First-principles data

## amorphous InGaZnO<sub>4</sub> (a-InGaZnO<sub>4</sub>), O atom (bonded to 3 Ga; 2.61 Å from the defect) at an O vacancy holding two H (charge +2; as one H on metal and a hydroxyl; the missing O was bonded to 1 In and 2 Ga; nearest metals Ga at 1.9 Å, Ga at 2.1 Å, In at 2.3 Å, Zn at 2.9 Å and Zn at 3.1 Å)
DFT (r2SCAN) results
remark: not checked against measurements; a learned potential made the glass; includes a lasting rearrangement of the glass; without the cell's charged background, about 0.2 eV higher per unit of positive charge; with the core hole its sign may differ
O 1s BE shift (initial state only) vs. mean O BE of the defect-free film: 0.05 eV
O 1s binding energy shift in the initial-state approximation, relative to the same atom without the defect: -0.03 eV